First-principles data

* CsPrP4O12 in P21: r2SCAN (remark: 4f levels left out) theoretical least direct gap 6.10 eV
* NaLa(SeO4)2 in P-1: r2SCAN theoretical least direct gap 4.63 eV
* Cu₂WTe₄ in I-42m, no. 121: r2SCAN+rVV10 theoretical least direct gap 0.92 eV, theoretical band gap with spin-orbit coupling 0.63 eV
* Ca2ScAlSe5 in Cmc21: HSE06 theoretical least direct gap 2.49 eV, theoretical band gap with spin-orbit coupling 2.26 eV
* K₂BaCeSe₄ in P2/m, no. 10: HSE06 theoretical least direct gap 1.84 eV, theoretical band gap with spin-orbit coupling 1.48 eV, theoretical least direct gap with spin-orbit coupling 1.64 eV
* silicon(IV) selenide in P2₁/c, no. 14: HSE06 theoretical least direct gap 3.09 eV, theoretical band gap with spin-orbit coupling 3.08 eV [measured: SiSe2 (phase not stated): band gap 2.4 eV]
* aragonite-type lanthanum orthoborate: HSE06 theoretical least direct gap 6.72 eV, theoretical band gap with spin-orbit coupling 6.68 eV
* BaAgScSe2S in Cmcm: HSE06 theoretical least direct gap 2.19 eV, theoretical band gap with spin-orbit coupling 1.82 eV
* MgAlIO₆ in P-31c, no. 163: r2SCAN theoretical least direct gap 3.59 eV, theoretical band gap with spin-orbit coupling 3.52 eV
* Ba₂LaNbO₆ in Fm-3m, no. 225: HSE06 theoretical least direct gap 4.55 eV, theoretical band gap with spin-orbit coupling 4.52 eV
* NbVO5 in Pnma: GW (G0W0 from r2SCAN) theoretical least direct gap 3.54 eV, quasiparticle weight at valence top 0.71, quasiparticle weight at conduction bottom 0.75, theoretical band gap with spin-orbit coupling 3.50 eV, theoretical least direct gap with spin-orbit coupling 3.54 eV
* K₄PtAs₂ in R-3m, no. 166: HSE06 theoretical least direct gap 0.95 eV
* K₂Pb₂Te₂S in C2/m, no. 12: HSE06 theoretical least direct gap 1.54 eV, theoretical band gap with spin-orbit coupling 0.71 eV, theoretical least direct gap with spin-orbit coupling 1.08 eV
* CuCr2O4 in I41/amd: HSE06 theoretical least direct gap 2.25 eV
* Ni₂Mn₃V(PO₄)₆ in P1, no. 1: HSE06 theoretical least direct gap 2.24 eV
* Be₂SeS in P-4m2, no. 115: HSE06 theoretical least direct gap 3.63 eV, theoretical band gap with spin-orbit coupling 3.29 eV, theoretical least direct gap with spin-orbit coupling 3.51 eV
* Rb₂Pt₃NpS₆ in Fmmm, no. 69: r2SCAN+rVV10 theoretical least direct gap 1.12 eV, theoretical band gap with spin-orbit coupling 0.96 eV
* CrVSe₄ in P-6m2, no. 187: HSE06 theoretical least direct gap 0.57 eV
* Na₃DyI₆ in C2, no. 5: HSE06 (remark: 4f levels left out) theoretical least direct gap 4.37 eV, theoretical band gap with spin-orbit coupling 3.96 eV, theoretical least direct gap with spin-orbit coupling 4.19 eV
* C₁₃H₁₁N₃O₂Os in P-1, no. 2: HSE06 theoretical least direct gap 3.11 eV, theoretical band gap with spin-orbit coupling 3.03 eV, theoretical least direct gap with spin-orbit coupling 3.09 eV
* La₂(CN₂)NI in Cmmm, no. 65: HSE06 theoretical least direct gap 3.12 eV, theoretical band gap with spin-orbit coupling 2.50 eV, theoretical least direct gap with spin-orbit coupling 3.11 eV
* La6CrO12 in R-3: HSE06 theoretical least direct gap 2.05 eV, theoretical band gap with spin-orbit coupling 2.04 eV
* infinite-layer CaCuO₂: HSE06 theoretical least direct gap 3.07 eV
* CuRhF₆ in P-31c, no. 163: HSE06 theoretical least direct gap 1.12 eV
* PdSe₂O₅ in C2/c, no. 15: HSE06 theoretical least direct gap 2.86 eV, theoretical band gap with spin-orbit coupling 2.84 eV
* C₃H₆N₁₄O₂ in P-1, no. 2: HSE06 theoretical least direct gap 4.64 eV, theoretical band gap with spin-orbit coupling 4.59 eV
* SnF₃ in C2/c, no. 15: HSE06 theoretical least direct gap 4.95 eV, theoretical band gap with spin-orbit coupling 4.94 eV, theoretical least direct gap with spin-orbit coupling 4.94 eV
* AgBi4F13 in I-4: HSE06 theoretical least direct gap 5.74 eV, theoretical band gap with spin-orbit coupling 4.81 eV, theoretical least direct gap with spin-orbit coupling 4.85 eV
* CsAgYCl₅ in C2/c, no. 15: r2SCAN+rVV10 theoretical least direct gap 3.75 eV
* Li₄RuSbO₆ in C2, no. 5: r2SCAN theoretical least direct gap 0.71 eV, theoretical band gap with spin-orbit coupling 0.69 eV
* CoTa₃(PO₄)₆ in P1, no. 1: HSE06 theoretical least direct gap 3.34 eV, theoretical band gap with spin-orbit coupling 3.32 eV
* Pb3O5 in Cmce: HSE06 theoretical least direct gap 1.93 eV, theoretical band gap with spin-orbit coupling 1.96 eV, theoretical least direct gap with spin-orbit coupling 1.96 eV